Calculated properties

When orthorhombic Co1 Rh2 W1 (Ama2, #40) is calculated with GGA-PBEsol, the lattice constant a is 4.251 Å, the lattice constant b is 9.232 Å and the lattice constant c is 5.332 Å.
When K incorporated on the Cs sublattice (KCs) in tetragonal Cl1 Cs2 I5 Nb1 (I4mm, #107) (with 12.5% potassium) is calculated with r²SCAN, the lattice constant a is 8.283 Å, the lattice constant c is 11.13 Å, the mean distance from the doped site to its 12 nearest neighbours is 4.037 Å and the change in volume per atom is -0.864 %.
When tetragonal Cu2 Ga1 Hf2 (P4/mbm, #127) is calculated with r²SCAN, the lattice constant a is 6.533 Å, the lattice constant c is 3.841 Å, the density is 11.22 g/cm³, the mean distance to the nearest neighbour is 2.543 Å and the shortest distance between two atoms is 2.410 Å.
When Zn incorporated on the Mg sublattice (ZnMg) in trigonal Au2 In1 La3 Mg3 (P31m, #157) (1/9 substitution) is calculated with r²SCAN, the lattice constant a is 7.728 Å, the lattice constant c is 4.539 Å, the mean distance from the doped site to its 12 nearest neighbours is 3.277 Å and the change in volume per atom is -1.024 %.
We ran r²SCAN on Cd incorporated on the Au sublattice (CdAu) in tetragonal Au2 Ni1 Sc3 (P4/mmm, #123) (1/8 substitution) and found that its lattice constant a is 3.285 Å, its lattice constant c is 10.15 Å, its mean distance from the doped site to its 14 nearest neighbours is 3.113 Å and its change in volume per atom is 0.880 %.
When Be incorporated on the Al sublattice (BeAl) in B2 ruthenium aluminide (Pm-3m, #221) (with 12.5% beryllium) is calculated with r²SCAN, the lattice constant a is 2.961 Å, the mean distance from the doped site to its 8 nearest neighbours is 2.527 Å and the change in volume per atom is -2.104 %.
When Te incorporated on the S sublattice (TeS) (next to 2 Cd and 2 Zn) in monoclinic Cd3 S2 Se4 Zn3 (Pm, #6) (1/4 substitution) is calculated with r²SCAN, the lattice constant a is 7.192 Å, the lattice constant b is 4.128 Å, the lattice constant c is 10.23 Å, the mean distance from the doped site to its 4 nearest neighbours is 2.661 Å and the change in volume per atom is 3.183 %.
We ran r²SCAN on O substituting for N (next to 1 Ti and 3 W) in TiWN2 (P3m1) (25% O) and found that its lattice constant a is 3.022 Å, its lattice constant c is 12.05 Å, its mean distance from the doped site to its 4 nearest neighbours is 2.152 Å and its change in volume per atom is -0.290 %.